Simulation summary

With GGA-PBE, we obtain for Nb2VPd7Ni2 [No. 59] a formation energy of -0.32 eV per atom. As measured, SiO2 (Fd-3m) has a formation enthalpy of -209.3 kcal/mol (β-cristobalite, 298 K). Calculations on ideal β-cristobalite silica with GGA-PBE yield a formation energy of -2.80 eV per atom. Calculations on In2AsSb [No. 115] with GGA-PBEsol yield a formation energy of 0.02 eV per atom. Calculations on Na3AgO [No. 221] with r²SCAN yield a formation energy of -0.75 eV per atom. With PBE+D3(BJ), we obtain for Cd4S3Se [P3m1] (remark: doubtful: it includes the strain energy of another functional's geometry) a formation energy of -0.63 eV per atom. With GGA-PBE, we obtain for CaCdAsI [No. 187] a formation energy of -0.66 eV per atom. With SCAN, we obtain for a sheet of Sn2SSe3 (remark: doubtful: it includes the strain energy of another functional's geometry) a formation energy of -0.36 eV per atom. With PET-OMat-S (machine-learned potential), we obtain for Cs2AgCrCl6 [No. 164] a formation energy of -1.57 eV per atom. Calculations on YbPbS2 [No. 166] with TPSS (remark: doubtful: it includes the strain energy of another functional's geometry) yield a formation energy of -1.45 eV per atom. Calculations on AgBiNCl [No. 160] with LDA yield a formation energy of -0.05 eV per atom. Calculations on YLuO3 [No. 164] with GGA-PBE yield a formation energy of -3.58 eV per atom. With BLYP, we obtain for IrCoNi2Si4 [Pm] a formation energy of -0.39 eV per atom.